| Compound | Symmetry | Case | Functional | Remark | Surface energy [J/m²] | measured |
|---|---|---|---|---|---|---|
| WSBr(001) surface | #216 | 10.1 Å film | GGA-PBE | - | 0.25 | - |
| Fe | Fm-3m | (110) surface, 6.0 Å film | GGA-PBEsol | doubtful | 3.62 | Fe (phase not stated): mean surface energy 2 J/m² (solid, at elevated temperature) |
| wurtzite InSb(101̄0) surface | - | 12.2 Å film | SevenNet-l3i5 (machine-learned potential) | - | 0.27 | - |
| HfTaC2 | R-3m | (11-20) surface, 6.4 Å film | r²SCAN | - | 3.66 | - |
| ZrTiSi2 | Pmn21 | (010) surface, 20.3 Å film | GGA-PBE | - | 2.41 | - |
| Co₂B(101) surface | #140 | 8.0 Å film | PET-OMat-S (machine-learned potential) | - | 2.67 | - |
| Mg₂Li(101̄0) surface | #155 | 6.3 Å film | GGA-PBE | - | 0.66 | - |
| Mn₂SbBi(112̄0) surface | #187 | 4.2 Å film | SevenNet-l3i5 (machine-learned potential) | - | 0.68 | - |
| InAlP2 | P-4m2 | (100) surface, 6.0 Å film | GGA-PBEsol | - | 0.88 | - |
| Pt2Si3 | P63/mmc | (0001) surface, 6.0 Å film | GGA-PBE | doubtful: it includes the strain energy of another functional's geometry | 1.17 | - |
| MoW₂Si₆(001) surface | #21 | 19.8 Å film | GGA-PBE | doubtful: it includes the strain energy of another functional's geometry | 1.97 | - |
| rock-salt ZrC(110) surface | - | 9.9 Å film | DFT-LDA | doubtful: it includes the strain energy of another functional's geometry | 3.66 | ZrC (Fm-3m): mean surface energy 0.9 J/m² |